Simulation summary

[HISS] RhGaO4 (I41md), (110) surface, 11.2 Å film (remark: doubtful): electron affinity = 8.51 eV
[r2SCAN] AgCuF3 (Pnma), (100) surface, 5.5 Å film (remark: doubtful): electron affinity = 5.85 eV
[LDA] orthorhombic AsCoO₄ (Imma), (110)-oriented surface, 10.0 Å film: electron affinity = 5.77 eV
[HISS] monoclinic GdS₂ (P2₁/c), (001)-oriented surface, 15.5 Å film: electron affinity = 3.75 eV
[LDA] monoclinic GaIn₃Se₄ (Pm), two-dimensional (2D) nanosheet, 1 layer (remark: doubtful): electron affinity = 4.53 eV
[WC] cubic SSeSn (F4̄3m), (001)-oriented surface, 10.6 Å film: electron affinity = 5.39 eV
[HSE06] Ge3Si (P21/m), (110) surface, 10.1 Å film, hydrogen-capped: electron affinity = 3.08 eV
[r2SCAN] monoclinic Al₃As₅In₂ (Cm), (010)-oriented surface, 8.3 Å film: electron affinity = 3.95 eV